Q: What does PET-OMAD-S+D3(BJ) (machine-learned potential) give for InGa$_2$TeSe$_2$ (space group P3m1) ((0001)-plane biaxial strain: -1%)?
A: The energy relative to the unstrained cell is 1.570 meV/atom and the mean in-plane stress, positive in tension is -0.984 GPa.

Task: estimate the EAM (force field) result for Ru (space group Fm-3m) (+0.5% biaxial strain in the (111) plane).
Answer: energy relative to the unstrained cell 1.730 meV/atom and mean in-plane stress, positive in tension 3.902 GPa